First-principles data

Cs2ZnSnTe4 in I-42m was studied in PBEsol, where its bulk modulus B equals 18 GPa. Within PBEsol, ZrIn$_{2}$Ga in I4/mmm is found to have a θ$_{D}$^el of 340.4 K. Iron substituting for aluminum in silver aluminium oxide (AgAlO$_{2}$) in P6$_{3}$/mmc (1 out of 8) was studied in r2SCAN, where its a equals 2.900 Å, its c-axis length equals 12.28 Å, its mean distance between the dopant and its 6 nearest neighbours equals 2.002 Å and its per-atom volume change ΔV/V$_{0}$ equals 1.587 %. Antimony substituting for cadmium (site 1 of 3) in Cd$_{3}$HgSe$_{3}$Te in P3m1 (dopant: Sb, 16.7%) was studied in r2SCAN, where its mean distance between the dopant and its 4 nearest neighbours equals 2.993 Å and its per-atom volume change ΔV/V$_{0}$ equals 0.802 %. Within r2SCAN, a neutral arsenic-on-phosphorus antisite (site 2 of 2) in La$_{6}$As$_{2}$P$_{3}$Se in P-1 (simulation box of 36 atoms) is found to have a mean radial displacement of the defect's first coordination shell (positive outward) of 0.032 Å and a maximum host-atom displacement Δr$_{max}$ of 0.038 Å. Sulfur substituting for oxygen (site 2 of 2) in Mg$_{5}$VO$_{6}$ in C2/m (1 out of 18) was studied in HSE06 (remark: doubtful: two programs disagree under PBEsol), where its energy of substitution equals 4.80 eV. CaRu$_{6}$P$_{4}$ in P-6m2 was studied in HSE12, where its mean density of states in a window of roughly ±0.4 eV centred on E$_{F}$ equals 0.305 states/eV per atom. Within r2SCAN, a neutral arsenic monovacancy (site 2 of 2) in HfAs in R3m (28-atom cell, Hf-rich growth conditions) is found to have a formation energy of 1.35 eV. Within r2SCAN+D3(BJ)-ATM, BeCdSSe in P3m1 is found to have a computed max. energy gap near E$_{F}$ of 1.572 eV and a computed HOMO-LUMO gap of 1.572 eV. Rb$_{4}$SSe(101) surface in P4/mmm (4.5 Å thick) was studied in HSE06, where its computed direct band gap equals 2.350 eV. Mg$_{2}$Zn$_{3}$S$_{2}$Te$_{3}$(11-20) surface in R3m (6.3 Å thick) was studied in HSE06, where its ionisation energy equals 6.11 eV. Within LDA, the (001) surface of CuMoO4-III in P-1 (17.4 Å film) (remark: not the ground state; doubtful: the run may have ended in a false, metastable or unconverged electronic or spin state) is found to have a WF of 7.12 eV. Within PBEsol, Cu substituting for Al (site 2 of 2) in CaAl4O7 in C2/c (1 in 16) is found to have a computed max. energy gap near E$_{F}$ of 3.059 eV and a computed HOMO-LUMO gap of 0.358 eV. Ti8C3P2N3 in P-3m1 was studied in r2SCAN+D3(BJ), where its mean density of states in a window of roughly ±0.4 eV centred on E$_{F}$ equals 0.310 states/eV per atom. lanthanum sulfofluoride (LaSF) in P-6m2 was studied in r2SCAN+rVV10, where its computed direct band gap equals 1.994 eV. As measured, LaSF (tetragonal, PbFCl type, P4/nmm) has an optical gap of 3.0 eV (diffuse reflectance). Within PBEsol, antimony substituting for tin (site 1 of 3) in Pb$_{4}$Sn$_{3}$S$_{5}$Se$_{2}$ in Cm (1 out of 9) is found to have an energy of substitution of 0.96 eV. Within HSEsol, the (100) surface of Mg4Sn3 in Immm (8.1 Å film) is found to have a computed E$_{g}$ of 0.00 eV. InGa3P2As2 in Cm was studied in r2SCAN, where its E$_{f}$ equals -0.42 eV/atom. Within PBEsol, GaAl4AsSb4 in Imm2 (remark: without LO-TO splitting) is found to have a top zone-centre optical mode of 339 cm-1. Within PBEsol, a neutral nickel-on-scandium antisite (6-fold site) in Sc$_{3}$Ni$_{4}$P$_{4}$ in C2/m (simulation box of 33 atoms) is found to have a mean density of states in a window of roughly ±0.4 eV centred on E$_{F}$ of 0.428 states/eV per atom. Zn$_{2}$STe(11-20) surface in R3m (6.1 Å thick) was studied in SCAN, where its E$_{vac}$ − E$_{CBM}$ equals 3.58 eV. Within r2SCAN, the (110) surface of Hf2Pt3Pd in P4mm (7.2 Å film) is found to have an average nearest-neighbor distance of 2.713 Å, a slab thickness between the outermost nuclei of 4.733 Å and a minimum nearest-neighbour distance of 2.684 Å. Within AM05, a neutral indium monovacancy (site 1 of 3) in PdIn$_{6}$ in P4/mmm (28-atom cell, Pd-rich growth conditions) (remark: doubtful: it includes the strain energy of another functional's geometry) is found to have a formation energy of 0.21 eV. A sheet of TiPtSe4 in C2/m (1 layer) was studied in r2SCAN+D3(BJ), where its E$_{f}$ equals -0.74 eV/atom. Within HSE06, a neutral sulfur-on-tellurium antisite in Ga$_{2}$STe$_{2}$ in Imm2 (relative to the pure elements, supercell of 35 atoms) (remark: doubtful: it includes the strain energy of another functional's geometry) is found to have a formation energy of -0.44 eV. Within PBEsol, CsBaTeF in P4/nmm is found to have a bulk modulus B of 26 GPa. Within PBEsol, a (11-20) film of MgYPt4Al2 (about 9 Å thick (on the ordered crystal's own axes), with Zn for the outermost Mg) is found to have a mean density of states in a window of roughly ±0.2 eV centred on E$_{F}$ of 0.448 states/eV per atom. Within optB88-vdW, Br substituting for S in BSF in P21/m (1 in 16) (remark: doubtful: this method may have relaxed the cell to another structure than the given one) is found to have an energy of substitution of 2.17 eV. Rh$_{4}$Ni(001) surface in Immm (6.6 Å thick) was studied in PBEsol, where its surface energy γ equals 2.84 J m⁻². Zirconium substituting for cadmium in cadmium(II) telluride (CdTe) (1 out of 16) was studied in LDA (remark: doubtful: the moment doesn't fit the electron count, so bands are partly filled on this k-mesh), where its net spin magnetization integrated over the cell equals 1.75 μB and its largest local magnetic moment (spin contribution) equals 0.889 μB. Cs$_{4}$Rb$_{4}$TeSe$_{3}$ in I4mm was studied in r2SCAN (remark: doubtful), where its harmonic average of the effective mass of holes over crystal directions equals 3.259 m_e. Pb$_{2}$CdS$_{2}$Se in I4/mmm was studied in PBEsol, where its a equals 4.128 Å and its c-axis length equals 17.33 Å.